When an Al atom (bonded to 4 O at 1.79 to 1.94 Å and 1 Al at 2.46 Å; 1.5 Å from the defect's centre; 2.4 Å into the amorphous Al2O3 from the interface at the Ga face (0001) of Al0.25Ga0.75N) at an O vacancy (charge 0; 2.7 Å into the amorphous Al2O3 from the interface at the Ga face (0001) of Al0.25Ga0.75N) in a stack of Al<sub>2</sub>O<sub>3</sub> layer on the (0001) surface of Al<sub>0.25</sub>Ga<sub>0.75</sub>N is calculated with PBEsol ΔSCF on HSE06 geometries (remark: atoms' shifts narrowly missed their lab check; one small model of the interface; the glass has partly ordered; atoms move off their sites; the frozen core made Al's shifts 12% off in test molecules), the ΔE<sub>B</sub>(Al 2p) relative to the same atom in the defect-free system is -0.64 eV, the Al 2p initial-state shift referenced to the same atom without the defect is -0.13 eV and the final-state contribution to the Al 2p core-level shift relative to the same atom without the defect is -0.51 eV.